Computed values

FrAuBr4 (P2_1/c, monoclinic) was studied in r2SCAN+rVV10, where its Bader partial charge averaged over Fr sites equals 0.86 e, its Bader partial charge averaged over Au sites equals 0.53 e and its Bader partial charge averaged over Br sites equals -0.35 e.

Within DFT-r2SCAN, MgV2O6 (P21) is found to have a Bader partial charge averaged over Mg sites of 1.77 e, a Bader partial charge averaged over V sites of 2.31 e and a Bader partial charge averaged over O sites of -1.07 e.

Within DFT-r2SCAN, CaPd3Sn2 (C2/m, monoclinic) is found to have a Bader partial charge averaged over Ca sites of 1.42 e, a Bader partial charge averaged over Pd sites of -0.64 e and a Bader partial charge averaged over Sn sites of 0.25 e.

AgGa6Al12 (R-3) was studied in DFT-r2SCAN, where its Bader partial charge averaged over Ag sites equals -1.43 e, its Bader partial charge averaged over Ga sites equals -0.69 e and its Bader partial charge averaged over Al sites equals 0.47 e.

BaPtIn2Sn (I4mm, tetragonal) was studied in DFT-r2SCAN, where its Bader partial charge averaged over Ba sites equals 1.27 e, its Bader partial charge averaged over Pt sites equals -1.34 e, its Bader partial charge averaged over In sites equals 0.27 e and its Bader partial charge averaged over Sn sites equals -0.46 e.

RaAgBr3 (C2/m, monoclinic) was studied in r2SCAN+rVV10, where its Bader partial charge averaged over Ag sites equals 0.48 e, its Bader partial charge averaged over Ra sites equals 1.61 e and its Bader partial charge averaged over Br sites equals -0.69 e.

Within DFT-r2SCAN, G-phase Ta6Ni16Si7 is found to have a Bader partial charge averaged over Ta sites of 1.31 e, a Bader partial charge averaged over Ni sites of -0.61 e and a Bader partial charge averaged over Si sites of 0.27 e.

NbWMo3 (C2/m, monoclinic) was studied in DFT-r2SCAN, where its Bader partial charge averaged over Nb sites equals 0.54 e, its Bader partial charge averaged over W sites equals -0.27 e and its Bader partial charge averaged over Mo sites equals -0.09 e.

Within r2SCAN+rVV10, Na2AgCdBr6 (P1, triclinic) is found to have a Bader partial charge averaged over Na sites of 0.87 e, a Bader partial charge averaged over Ag sites of 0.68 e, a Bader partial charge averaged over Cd sites of 1.08 e and a Bader partial charge averaged over Br sites of -0.58 e.

Within DFT-r2SCAN, ScAg3Zn2 (P6_3/mmc, hexagonal) is found to have a Bader partial charge averaged over Sc sites of 1.59 e, a Bader partial charge averaged over Ag sites of -0.47 e and a Bader partial charge averaged over Zn sites of -0.09 e.

Within DFT-r2SCAN, Fe4Ni15Ru (P4/mmm, tetragonal) is found to have a Bader partial charge averaged over Fe sites of 0.52 e, a Bader partial charge averaged over Ni sites of -0.14 e and a Bader partial charge averaged over Ru sites of -0.05 e.

Within DFT-r2SCAN, YNb2Ru5B2 (Cmmm, orthorhombic) is found to have a Bader partial charge averaged over Y sites of 1.62 e, a Bader partial charge averaged over Nb sites of 1.31 e, a Bader partial charge averaged over Ru sites of -0.71 e and a Bader partial charge averaged over B sites of -0.33 e.